Task: estimate the DFT (PBEsol) result for ilmenite cadmium titanium oxide.
Answer: relative total energy (Pna21 phase taken as zero) -26.00 meV/atom

Task: estimate the OFR2 result for calcium disulfide (CaS2) [P-3m1] (remark: doubtful: it includes the strain energy of another functional's geometry).
Answer: relative total energy (Pna21 phase taken as zero) 703.1 meV/atom